compound	space group	case	method	remark	result	measured
CdS	R3m	(11-20) surface, 8.2 Å film	DFT (LDA)	-	ionization potential 6.15 eV	CdS (P63mc): ionisation energy = 7.21 eV
Mg2NiCu3	#166	substitutional aluminum on the magnesium site (AlMg), 1 in 8	BLYP	doubtful: it includes the strain energy of another functional's geometry	substitution energy E_sub 0.14 eV	-